Crystal	Symmetry	System	Theory	Remark	Result
CH2F2 on hydroxylated α-quartz SiO2(0001) with 9.7 geminal (Q2) silanols per nm²	-	associative (non-dissociative) adsorption at 0.70 nm⁻²	HSE06-D3//r2SCAN+rVV10	the same calculation in r2SCAN+rVV10 missed its lab check	adsorption energy (negative if bound) -0.20 eV
W (110), bare	-	HfI4 adsorbed on a full inhibitor layer of pyridine (bound by pyridine → C5H4N* + ½ H2; 4.7 per nm²), less one molecule per cell,, slab cell with a surface area of 1.48 nm²	transition-state theory on r2SCAN+rVV10	not checked against measurements; it binds more strongly between the inhibitors; with estimated vibrations	kB T² d ln k_des/dT for molecular desorption at 250 °C 1.11 eV; log10 of the frequency factor for molecular desorption in s⁻¹ at 250 °C 18.0; log10 k_des (k_des in s⁻¹) for desorption of the intact molecule at 150 °C 4.7; log10 k_des (k_des in s⁻¹) for desorption of the intact molecule at 250 °C 7.2; log10 k_des (k_des in s⁻¹) for desorption of the intact molecule at 350 °C 9.0
c-BN	-	F dopant on a N site (FN)	r²SCAN	-	unpaired electron count at charge +2 0.0; unpaired electron count at charge +1 1; unpaired electron count at charge 0 0.0; μ_F in the PAW sphere at defect charge state q = +1 0.02 μ_B
RuCl4(ads) → RuCl3(ads) + Cl(ads) on the Ru(0001) surface	-	-	optB88-vdW//rev-vdW-DF2	this method puts whole depositions too far uphill	surface reaction energy ΔE, each adsorbate in its own cell -0.04 eV
zinc-blende GeSi	-	Mn in an interstitial position (Mn_i), ordered alloy, lowest-energy configuration for each charge state	DD-r2SCAN	not checked against measurements	triply degenerate eigenvalue of the elastic dipole tensor (q = +2, EF = Ev, > 0 for dilatation of the crystal) 7.0 eV
an isolated pair of neutral Fe and Cs atoms	-	lowest electronic state found, head-on collision, by centre-of-mass energy	scalar-relativistic LDA	not checked against measurements	minimum approach distance at an energy of 1000 eV 0.622 angstrom; minimum approach distance at an energy of 3000 eV 0.4476 angstrom
gas-phase reaction Al(thd)3 → Al(thd)2 + thd	-	thd: 2,2,6,6-tetramethyl-3,5-heptanedionato	a collision-limit estimate on ωB97M(2)//PBE0-D3(BJ)	not checked against measurements; the program warned about an electronic state	log10 of the upper limit to the high-pressure-limit rate constant (s⁻¹) at 200 °C -32.8; log10 of the upper limit to the high-pressure-limit rate constant (s⁻¹) at 300 °C -23.2; log10 of the upper limit to the high-pressure-limit rate constant (s⁻¹) at 400 °C -16.4
LiTaO3	R3c	LiNbO3-type structure, in shear on (0001) along [2-1-10], other stresses relaxed	PBEsol	the same calculation in r2SCAN missed its lab check	ideal shear strength τ_max (first peak of true stress vs. strain) 9.23 GPa